DFT results

- rhombohedral MgNi2In4 intermetallic [R-3m], (10-11) slab, d_slab = 3.7 Å: DFT-LDA (remark: doubtful) D(E) averaged from about 0.2 eV below to about 0.2 eV above EF 0.549 states/eV per atom